The reaction (O)2Si(SiCl3)Cl* + H2O → (O)2Si(SiCl3)(OH)* + HCl (co-reactant's ligand exchange; following O-H* + Si2Cl6 → O-Si(SiCl3)Cl2* + HCl and then O-H* + O-Si(SiCl3)Cl2* → (O)2Si(SiCl3)Cl* + HCl; the grafted Si is bonded to two O of the surface; SiCl3 = trichlorosilyl) on SiO2 (amorphous, OH coverage 4.1 nm⁻²) (cell area 1.45 nm²) was studied in HSE06-D3(BJ)//r2SCAN+rVV10 (remark: r2SCAN+rVV10 missed its lab check on barriers; a higher saddle may lie on the way; one patch of a glass that a learned potential made), where its activation energy from the adsorbed state equals 0.83 eV, its ΔE‡ relative to separated reactants equals 0.31 eV and its reverse barrier from the adsorbed products equals 0.75 eV.